{"formula": "zirconium cobalt silicide (Zr₃Co₄Si₄)", "sg": "Immm, No. 71", "case": "(001) in-plane biaxial strain of -2.4%, no out-of-plane cell relaxation", "xc": "PET-MAD-S 1.6 (machine-learned potential)", "elastic strain energy [meV per atom]": 21.44, "mean in-plane stress σ∥ (positive = tensile) [GPa]": -10.89}
{"formula": "cesium technetium fluoride (CsTcF₆)", "sg": "R3̄m, No. 166", "case": "(0001)-plane biaxial strain: +3%", "xc": "PET-OMat-S (machine-learned potential)", "elastic strain energy [meV per atom]": 1.532, "mean in-plane stress σ∥ (positive = tensile) [GPa]": 0.361}
{"formula": "Ga₂TeSe", "sg": "P6₃mc, No. 186", "case": "(0001)-plane biaxial strain: +1.6%", "xc": "rev-vdW-DF2", "elastic strain energy [meV per atom]": 3.506, "mean in-plane stress σ∥ (positive = tensile) [GPa]": 1.330}
{"formula": "Mg₄Zn₄S₇Se", "sg": "P3m1, No. 156", "case": "(101̄0)-plane biaxial strain: +3%", "xc": "MACE-MPA-0 (machine-learned potential)", "elastic strain energy [meV per atom]": 12.23, "mean in-plane stress σ∥ (positive = tensile) [GPa]": 2.880}
{"formula": "Cd₅SSeTe₃", "sg": "Cm, No. 8", "case": "(001) in-plane biaxial strain of +4.5%, no out-of-plane cell relaxation", "xc": "PET-OMat-S (machine-learned potential)", "elastic strain energy [meV per atom]": 31.31, "mean in-plane stress σ∥ (positive = tensile) [GPa]": 3.076}
{"formula": "intermetallic Au₃InBi", "sg": "P3m1, No. 156", "case": "(0001) in-plane biaxial strain of +3%, no out-of-plane cell relaxation", "xc": "PET-OMat-S (machine-learned potential)", "elastic strain energy [meV per atom]": 16.98, "mean in-plane stress σ∥ (positive = tensile) [GPa]": 3.436}
{"formula": "Ti3Al", "sg": "P63/mmc", "case": "+1.8% shear strain between [1-100] and [0001]", "xc": "EAM (force field)", "elastic strain energy [meV per atom]": 0.477, "shear stress σs [GPa]": 0.434}
{"formula": "intermetallic SrAg₄Zn", "sg": "P6̄m2, No. 187", "case": "(0001)-plane biaxial strain: +1%", "xc": "r2SCAN", "elastic strain energy [meV per atom]": 1.319, "mean in-plane stress σ∥ (positive = tensile) [GPa]": 1.042}
{"formula": "hafnium niobium fluoride (HfNbF₆)", "sg": "Fm3̄m, No. 225", "case": "(111)-plane biaxial strain: +1%", "xc": "CHGNet 0.3.0 (machine-learned potential)", "elastic strain energy [meV per atom]": 0.203, "mean in-plane stress σ∥ (positive = tensile) [GPa]": 0.091}
{"formula": "rutile stannic oxide", "sg": "P4₂/mnm, No. 136", "case": "+2.25% shear deformation between [110] and [001]", "xc": "LAK", "elastic strain energy [meV per atom]": 1.960, "shear stress σs [GPa]": 2.283}
{"formula": "Ba2Cu4Sn3Bi", "sg": "P-4m2", "case": "+2% biaxial strain in the (100) plane, other dimensions held", "xc": "HSE06", "elastic strain energy [meV per atom]": 7.401, "mean in-plane stress σ∥ (positive = tensile) [GPa]": 2.261}
{"formula": "intermetallic FeCo₄Ga₃", "sg": "R3̄m, No. 166", "case": "(0001) in-plane biaxial strain of -3%, no out-of-plane cell relaxation", "xc": "MACE-MPA-0 (machine-learned potential)", "elastic strain energy [meV per atom]": 35.26, "mean in-plane stress σ∥ (positive = tensile) [GPa]": -17.28}
{"formula": "niobium molybdenum chromium nitride (NbMo₂CrN₂)", "sg": "P4mm, No. 99", "case": "(001) in-plane biaxial strain of +3%, no out-of-plane cell relaxation", "xc": "PBEsol", "elastic strain energy [meV per atom]": 37.06, "mean in-plane stress σ∥ (positive = tensile) [GPa]": 15.91}
{"formula": "B20 chromium monogermanide", "sg": "P2₁3, No. 198", "case": "-1.5% strain applied along the [111] axis", "xc": "r2SCAN", "remark": "doubtful", "elastic strain energy [meV per atom]": 1.843, "uniaxial normal stress (compression negative) [GPa]": -2.701}
{"formula": "intermetallic Pd₂Pt₇AuAg", "sg": "Cm, No. 8", "case": "(010)-plane biaxial strain: +0.5%", "xc": "MACE-MPA-0 (machine-learned potential)", "elastic strain energy [meV per atom]": 0.339, "mean in-plane stress σ∥ (positive = tensile) [GPa]": 0.671}
{"formula": "Cd₂SSe", "sg": "R3̄m, No. 166", "case": "+3% shear deformation between [11̄00] and [112̄0]", "xc": "SevenNet-0 (machine-learned potential)", "elastic strain energy [meV per atom]": 1.441, "shear stress σs [GPa]": 0.691}
{"formula": "Sn₈S₄SeTe₃", "sg": "C2/m, No. 12", "case": "-2% strain applied along the [001] axis", "xc": "r2SCAN", "elastic strain energy [meV per atom]": 1.795, "uniaxial normal stress (compression negative) [GPa]": -1.002}
{"formula": "Li₁₄P₂N₆O₃", "sg": "P3̄, No. 147", "case": "(0001) in-plane biaxial strain of +2.4%, no out-of-plane cell relaxation", "xc": "PBEsol", "elastic strain energy [meV per atom]": 5.749, "mean in-plane stress σ∥ (positive = tensile) [GPa]": 4.687}
{"formula": "intermetallic InMn₂Rh₃", "sg": "P4/mmm, No. 123", "case": "-1.6% strain applied along the [001] axis", "xc": "PBEsol", "elastic strain energy [meV per atom]": 1.988, "uniaxial normal stress (compression negative) [GPa]": -2.685}
{"formula": "intermetallic FeNi₅", "sg": "Pmmm, No. 47", "case": "+2.25% shear deformation between [001] and [010]", "xc": "MACE-MPA-0 (machine-learned potential)", "elastic strain energy [meV per atom]": 2.347, "shear stress σs [GPa]": 3.015}
{"formula": "intermetallic FePt₃", "sg": "I4/mmm, No. 139", "case": "(001)-plane biaxial strain: -0.75%", "xc": "PET-OMat-S (machine-learned potential)", "elastic strain energy [meV per atom]": 1.220, "mean in-plane stress σ∥ (positive = tensile) [GPa]": -1.745}
{"formula": "In5AlP6", "sg": "Pm", "case": "+1.5% biaxial strain in the (010) plane", "xc": "MACE-MPA-0 (machine-learned potential)", "elastic strain energy [meV per atom]": 4.739, "mean in-plane stress σ∥ (positive = tensile) [GPa]": 1.956}
{"formula": "rock-salt yttrium mononitride", "sg": "Fm3̄m, No. 225", "case": "(111)-plane biaxial strain: -0.5%", "xc": "PBEsol", "elastic strain energy [meV per atom]": 0.946, "mean in-plane stress σ∥ (positive = tensile) [GPa]": -1.946}
{"formula": "barium hafnium oxide (Ba₂HfO₄)", "sg": "I4/mmm, No. 139", "case": "(110)-plane biaxial strain: +0.5%", "xc": "PBEsol", "elastic strain energy [meV per atom]": 0.450, "mean in-plane stress σ∥ (positive = tensile) [GPa]": 1.103}